## C2SiTi (P3m1)
PET-MAD-S 1.6 (machine-learned potential) results
V/N: 11.7 Å3/atom